DFT results

compound & system & functional & remark & result \\
\hline
amorphous Ga-Zn oxide (Ga:Zn = 5:1) & O atom (neighbours Ga at 1.93 Å (which has 4 O), Ga at 1.94 Å (4 O), Ga at 2.13 Å (4 O), Ga at 2.16 Å (4 O); 1.75 Å from the defect) at an O vacancy (charge +1; the missing O was bonded to 2 Ga and 2 Zn; nearest metals Ga at 2.0 Å, Ga at 2.1 Å, Zn at 2.5 Å, Zn at 2.7 Å and Ga at 3.1 Å) & LAK on r2SCAN geometries & not checked against measurements; a learned potential made the glass; this form is never the stable one in HSE06 & one-third of the trace of the ¹⁷O hyperfine tensor -233 MHz; principal ¹⁷O hyperfine coupling constant of smallest magnitude -224 MHz; oxygen-17 principal hyperfine parameter A of intermediate magnitude -224 MHz; principal ¹⁷O hyperfine coupling constant of largest magnitude -252 MHz \\
gas-phase ion-pair dissociation e⁻ + ReOCl3 → ReOCl2⁺ + Cl⁻ + e⁻ & - & PBE0-D3(BJ)//ωB97X-D3(BJ) & not checked against measurements; a ground state's spin is unsure & Eth (thermochemical, 0 K) 8.65 eV \\
Si & (Bi_{Si} + N_{Si}) complex, charge 0, C3v symmetry, local vibrational mode: the only one, 2-fold degenerate & r2SCAN & - & harmonic vibrational frequency 662 cm^-1; harmonic wavenumber for a supercell of 64 lattice sites with single-k-point sampling 677 cm^-1; harmonic frequency ω with nitrogen-15 substituted for the defect's nitrogen-14 atom 645 cm^-1 \\
AlN(10-10) surface with every topmost Al capped by one NH2 and every topmost N by one H & Al atom (in AlCl2; bonded to 2 Cl, and to 2 N of the surface) of the adsorbed product of the step N-H* + AlCl3 → N-AlCl2* + HCl, 1.08 nm⁻² coverage & r2SCAN on r2SCAN+rVV10 geometries & the product may have lower forms & initial-state Bader charge of Al (no core hole) 2.40 e; Al Bader charge (core-hole state, incl. hole charge) 2.62 e; screening electrons gained by the adsorbate with the core hole (Bader count, which overstates charge transfer) 0.43 \\